Calculated properties

[HSE06] BaSrCu2Sb2 (Imm2): ΔE_mix vs. P63/mmc BaCuSb and P63/mmc SrCuSb = 8.519 meV atom⁻¹